Simulation summary

Janus SnSeS
functional: r2SCAN+rVV10
volume: 24.7 Å³ per atom

Tb5Mg24 (space group I-43m)
functional: r2SCAN meta-GGA
remark: 4f moments left out
net magnetic moment: 0.00 μB per atom